{"compound": "ordered AgI0.75Br0.25", "space_group": "I4/mmm, no. 139", "method": "r2SCAN+rVV10", "ΔHf [eV per atom]": -0.30}
{"compound": "LiMn2CuAs2", "space_group": "P4222", "method": "r²SCAN", "ΔHf [eV per atom]": -0.43}
{"compound": "MgHfCo4", "space_group": "F-43m, no. 216", "system": "non-spin-polarized", "method": "PBE", "ΔHf [eV per atom]": -0.21}
{"compound": "Li4NiRh3O8", "space_group": "R-3m, no. 166", "method": "r²SCAN", "ΔHf [eV per atom]": -1.46}
{"compound": "LiBeH3", "space_group": "P2_1, no. 4", "method": "r²SCAN", "ΔHf [eV per atom]": -0.25}
{"compound": "SrNb2O4", "space_group": "Pmc2_1, no. 26", "method": "PBE", "ΔHf [eV per atom]": -2.62}
{"compound": "(HCl)(AsCl4)(Cl2)Cl", "space_group": "P-1, no. 2", "method": "r2SCAN+rVV10", "ΔHf [eV per atom]": -0.54}
{"compound": "ordered BaHg0.5Cd0.5Te2", "space_group": "I-42m, no. 121", "method": "HSE06", "ΔHf [eV per atom]": -1.18}
{"compound": "YAsOCl", "space_group": "P-3m1, no. 164", "method": "r2SCAN+rVV10", "ΔHf [eV per atom]": -2.61}
{"compound": "manganese molybdate (MnMoO4)", "space_group": "I4_1/a, no. 88", "method": "r2SCAN+U+rVV10", "ΔHf [eV per atom]": -2.03, "experiment": "MnMoO4 (C2/m): formation enthalpy = -284.8 kcal/mol (298 K, solution calorimetry)"}
{"compound": "ScCoSi3", "space_group": "Cmmm, no. 65", "method": "PBE", "ΔHf [eV per atom]": -0.61}
{"compound": "Ti3Bi", "space_group": "Cmcm, no. 63", "system": "non-spin-polarized", "method": "r²SCAN", "ΔHf [eV per atom]": -0.14}
{"compound": "TiMoReB6", "space_group": "R3m, no. 160", "system": "non-spin-polarized", "method": "r²SCAN", "ΔHf [eV per atom]": -0.57}
{"compound": "TlAgCd2Se4", "space_group": "Pmn2_1, no. 31", "method": "r2SCAN+rVV10", "ΔHf [eV per atom]": -0.46}
{"compound": "MgCoMnF6", "space_group": "C2/m, no. 12", "method": "r2SCAN+U", "ΔHf [eV per atom]": -3.05}
{"compound": "La2TaSbO8", "space_group": "Cm", "method": "HSE06", "ΔHf [eV per atom]": -2.88}
{"compound": "Cs4RaU3O12", "space_group": "Im-3", "method": "r²SCAN", "ΔHf [eV per atom]": -2.96}
{"compound": "lutetium pyrosilicate (Lu2Si2O7)", "space_group": "C2/m, no. 12", "method": "HSE06", "ΔHf [eV per atom]": -3.35}
{"compound": "AgAl3Te5", "space_group": "C222_1, no. 20", "method": "r²SCAN", "ΔHf [eV per atom]": -0.49}
{"compound": "Sc4AlAs", "space_group": "I4mm, no. 107", "method": "r²SCAN", "ΔHf [eV per atom]": -0.65}
{"compound": "ordered YCuTe0.5Se1.5", "space_group": "Cm, no. 8", "method": "HSE06", "ΔHf [eV per atom]": -1.37}
{"compound": "SnMo4S8", "space_group": "F-43m, no. 216", "method": "r²SCAN", "ΔHf [eV per atom]": -0.83}
{"compound": "FeCr2O7", "space_group": "C2, no. 5", "method": "PBE+U", "ΔHf [eV per atom]": -1.72}
{"compound": "La6PdI10", "space_group": "P-1, no. 2", "method": "r2SCAN+rVV10", "ΔHf [eV per atom]": -1.51}
{"compound": "Cs2KCuF6", "space_group": "Fm-3m, no. 225", "method": "r2SCAN+rVV10", "ΔHf [eV per atom]": -2.65}
{"compound": "RbSbSiO5", "space_group": "Immm, no. 71", "method": "r²SCAN", "ΔHf [eV per atom]": -2.18}
{"compound": "Y2Sc5Cl10", "space_group": "C2/m, no. 12", "method": "r²SCAN", "ΔHf [eV per atom]": -2.00}
{"compound": "Ba4O2TeSe", "space_group": "P4mm, no. 99", "method": "r2SCAN+rVV10", "ΔHf [eV per atom]": -2.54}
{"compound": "Na2Pt", "space_group": "P6/mmm, no. 191", "method": "PBE", "ΔHf [eV per atom]": -0.13}
{"compound": "LuHfN2Br", "space_group": "R-3m, no. 166", "method": "r2SCAN+rVV10", "ΔHf [eV per atom]": -2.05}
{"compound": "cesium tetraiodogallate (CsGaI4)", "space_group": "P4_2/nmc, no. 137", "method": "rev-vdW-DF2", "ΔHf [eV per atom]": -0.86}
{"compound": "rutile-type chromium dioxide", "method": "r2SCAN+U", "ΔHf [eV per atom]": -2.08, "experiment": "formation enthalpy = -582.8 kJ/mol, or -2.013 eV/atom (298 K)"}